MgGeAs2 (I-42d), Pt substituting for Mg, 1 in 8
functional: GGA-PBEsol
substitution energy E_sub: 1.23 eV

BaIrCu (C2/m), (100) surface, 21.2 Å film
functional: r2SCAN meta-GGA
specific surface energy: 0.60 J m⁻²

simple hexagonal graphite (carbon), B(C) center, sublattice concentration 1/36
functional: r2SCAN meta-GGA
remark: doubtful
cell spin magnetic moment: 0.194 Bohr magnetons
maximum site-projected spin moment: 0.016 Bohr magnetons

hexagonal Sc₁₀Sn₃Sb₃ (P-62m), neutral Sc(Sn) center, relative to the pure elements, supercell of 32 atoms
functional: r2SCAN+SOC
remark: doubtful: it includes the strain energy of another functional's geometry
ΔE_f: 3.17 eV